Pt$_3$Rh (Pm$\bar{3}$m, No. 221) / DFT (r2SCAN) (remark: doubtful) / ΔE$_{mix}$ vs. Fm$\bar{3}$m Rh and Fm$\bar{3}$m Pt: -15.17 meV atom⁻¹
InScGa$_2$O$_6$ (R3, No. 146) / MACE-MPA-0 (machine-learned potential) / stiffness matrix element C44: 69.89 GPa / maximum zone-centre phonon frequency ω$_{max}$ of the modelled cell: 626.2 cm-1 / E$_{mix}$ (ref. InGa$_3$O$_6$ and InSc$_3$O$_6$, both R3): 13.45 meV atom⁻¹ / Poisson's ratio ν$_H$ in the Hill approximation: 0.319 / longitudinal sound velocity v$_l$ (polycrystalline): 6.845 km s⁻¹ / polycrystalline shear wave velocity: 3.531 km s⁻¹